[HSE06] Zn2WZr5 [I4/mmm], on the lattice of Ti5WZn2: density of states within about 0.2 eV of the Fermi energy = 0.723 states/eV per atom
[r2SCAN] In2La [P6/mmm]: density of states within about 0.2 eV of the Fermi energy = 0.545 states/eV per atom, mean Fermi speed = 5.368 10⁵ m/s
[r2SCAN] FeZrYGe2 [C2/m]: density of states within about 0.2 eV of the Fermi energy = 0.629 states/eV per atom
[rMS-RPBEl] SrCuO2 [Cmcm], -3.6% uniaxial strain along [001]: density of states within about 0.2 eV of the Fermi energy = 0.173 states/eV per atom
[LAK] Al4Ru5Ti [P4/mmm], at 10 GPa: density of states within about 0.2 eV of the Fermi energy = 0.649 states/eV per atom
[HISS] PtNiSi2 [Pmc2_1]: density of states within about 0.2 eV of the Fermi energy = 0.171 states/eV per atom
[WC] Hg2SiGe2 [Cm], on the lattice of Sn2SiGe2: density of states within about 0.2 eV of the Fermi energy = 0.439 states/eV per atom
[r2SCAN] Fe2Pr2O3Se2 [I4/mmm]: density of states within about 0.2 eV of the Fermi energy = 0.396 states/eV per atom, near-EF spin polarization = -18.94 %, largest local magnetic moment (spin contribution) = 3.524 Bohr magnetons
[HSE06] A15 SnV3, -3.6% uniaxial strain along [111], other dimensions held: density of states within about 0.2 eV of the Fermi energy = 0.815 states/eV per atom, elastic strain energy = 12.77 meV per atom, σ (uniaxial, tension positive) = -8.322 GPa
[PBEsol] AlGaFe [Pmmm]: density of states within about 0.2 eV of the Fermi energy = 0.728 states/eV per atom, mean Fermi speed = 3.746 10⁵ m/s, largest local magnetic moment (spin contribution) = 0.000 Bohr magnetons
[revTPSS] Hf2LiCl6 [P-31m]: density of states within about 0.2 eV of the Fermi energy = 0.784 states/eV per atom
[HSE06] Pd2ZrZn [P6_3/mmc], on the lattice of MgZrPd2: density of states within about 0.2 eV of the Fermi energy = 0.520 states/eV per atom, Voigt–Reuss–Hill shear modulus = 33.05 GPa, E_VRH = 90.60 GPa, elastic stiffness constant C11 = 170.2 GPa, elastic stiffness constant C12 = 87.58 GPa, elastic stiffness constant C13 = 84.50 GPa
[r²SCAN+SOC] In4AuLiCa2 [Amm2]: density of states within about 0.2 eV of the Fermi energy = 0.322 states/eV per atom
[mBEEF] SnInAl2Cu2Sc2 [Cmmm]: density of states within about 0.2 eV of the Fermi energy = 0.436 states/eV per atom
[AM05+SOC] Co5Hf [F-43m]: density of states within about 0.2 eV of the Fermi energy = 1.352 states/eV per atom, largest local magnetic moment (spin contribution) = 1.653 Bohr magnetons, maximum absolute m_orb over all atomic sites = 0.103 Bohr magnetons
[LDA] Ag5Pt3 [Cmmm] (remark: doubtful): density of states within about 0.2 eV of the Fermi energy = 0.419 states/eV per atom
[LDA] Mo2V [P2_1/m]: density of states within about 0.2 eV of the Fermi energy = 0.631 states/eV per atom
[HSE06] PdSe2 [Pnnm], on the lattice of NiSe2: density of states within about 0.2 eV of the Fermi energy = 0.391 states/eV per atom
[HSE06] α-ThSi2-type LaSi2 [I41/amd]: density of states within about 0.2 eV of the Fermi energy = 0.341 states/eV per atom
[r2SCAN] Heusler Co2MnGa [Fm-3m], +1.2% biaxial strain in the (001) plane: density of states within about 0.2 eV of the Fermi energy = 0.600 states/eV per atom, mean Fermi speed = 2.296 10⁵ m/s, near-EF spin polarization = 25.65 %, largest local magnetic moment (spin contribution) = 2.858 Bohr magnetons; vs measured: unstrained Co2MnGa (L21, Fm-3m): ordered moment 3 μB (for Mn)
[LDA] Al4Cu2Ag [R-3m], at 6 GPa: density of states within about 0.2 eV of the Fermi energy = 0.273 states/eV per atom
[PBEsol] Rh7Cr3 [C2/m], on the lattice of Cr3Pt7: density of states within about 0.2 eV of the Fermi energy = 1.131 states/eV per atom, near-EF spin polarization = 31.69 %, largest local magnetic moment (spin contribution) = 2.432 Bohr magnetons
[r2SCAN] TiIr2Ge [Fm-3m]: density of states within about 0.2 eV of the Fermi energy = 1.562 states/eV per atom, mean Fermi speed = 2.018 10⁵ m/s
[LDA] SnPo [F-43m]: density of states within about 0.2 eV of the Fermi energy = 0.354 states/eV per atom, mean Fermi speed = 4.636 10⁵ m/s, elastic stiffness constant C11 = 26.29 GPa, elastic stiffness constant C12 = 30.35 GPa, elastic stiffness constant C44 = -11.58 GPa